{"formula": "B20 CoSi", "sg": "P213", "case": "(001) surface, 13.2 Å film", "xc": "PBEsol", "surface energy [J m⁻²]": 2.2}
{"formula": "niobium diphosphide (NbP2)", "sg": "C2/m, no. 12", "case": "(100) facet, 3.9 Å slab", "xc": "rev-vdW-DF2", "surface energy [J m⁻²]": 2.3}
{"formula": "Ga1 In5 P6", "sg": "P31m, no. 157", "case": "(10-10) facet, 12.5 Å slab", "xc": "PBE", "surface energy [J m⁻²]": 0.5}
{"formula": "Zr3TiN2", "sg": "Amm2", "case": "(010) surface, 15.4 Å film", "xc": "PBE", "surface energy [J m⁻²]": 2.1}
{"formula": "Cu1 Ni2 Zn1", "sg": "Fm-3m, no. 225", "case": "(110) facet, 8.0 Å slab", "xc": "LDA", "surface energy [J m⁻²]": 2.2}
{"formula": "vacancy-ordered double perovskite cesium tin(IV) iodide", "case": "(111) facet, 7.0 Å slab", "xc": "PBE", "surface energy [J m⁻²]": 0.0}
{"formula": "nickel disilicide (NiSi2)", "sg": "Fm-3m, no. 225", "case": "(111) facet, 15.6 Å slab", "xc": "PBEsol", "surface energy [J m⁻²]": 1.2}
{"formula": "NbNi2Al", "sg": "Fm-3m", "case": "(110) surface, 6.3 Å film", "xc": "PET-OMat-S (machine-learned potential)", "surface energy [J m⁻²]": 1.9}
{"formula": "antifluorite magnesium silicide", "case": "(110) facet, 11.2 Å slab", "xc": "SCAN", "remark": "doubtful: it includes the strain energy of another functional's geometry", "surface energy [J m⁻²]": 0.9}
{"formula": "bcc indium", "case": "(110) facet, 10.7 Å slab", "xc": "LDA (VWN)", "remark": "doubtful: it includes the strain energy of another functional's geometry", "surface energy [J m⁻²]": 0.5, "experimental value": "In (I4/mmm): mean surface energy 0.63 J/m² (generally measured just below melting point)"}
{"formula": "tetragonal TlInTe2", "sg": "I4/mcm", "case": "(101) surface, 10.9 Å film", "xc": "PBEsol", "surface energy [J m⁻²]": 0.4}
{"formula": "FeB-type hafnium monosilicide", "sg": "Pnma, no. 62", "case": "(001) facet, 10.5 Å slab", "xc": "PBE", "surface energy [J m⁻²]": 2.3}